rhombohedral Bi1 Ga3 In1 P3 (space group No. 160) by r²SCAN -> density of states within about 0.2 eV of the Fermi level 0.067 states/eV per atom
orthorhombic Hf1 Pd2 Zr1 (space group No. 47) by HSE -> density of states within about 0.2 eV of the Fermi level 0.601 states/eV per atom, mean Fermi velocity 5.246 10⁵ m/s, shear modulus (Hill average) 31.08 GPa, Young's modulus (Hill average) 87.01 GPa, Poisson's ratio (Hill average) 0.400, longitudinal speed of sound in a polycrystal 4.147 km/s
hexagonal Ir6 W1 Zr1 (space group No. 187) by LDA -> density of states within about 0.2 eV of the Fermi level 0.433 states/eV per atom
rhombohedral Ga1 In3 Se6 (space group No. 146) by GGA-PBEsol -> density of states within about 0.2 eV of the Fermi level 0.134 states/eV per atom